r2SCAN+rVV10 gives CrSb$_{3}$Se$_{8}$ in R$\bar{3}$m, no. 166 a DOS near E$_{F}$ (about ±0.4 eV) of 0.291 states/eV per atom, a spin polarisation in the vicinity of the Fermi level of -2.12 % and a largest single-site spin moment (m$_{max}$) of 2.893 μB.
hybrid DFT (HSE06) predicts that a neutral $\mathrm{Vac_{Co}}$ center in MgCoCuO$_{4}$ in Imma, no. 74 (28-atom supercell) has a total spin magnetic moment of the cell of 11 μB.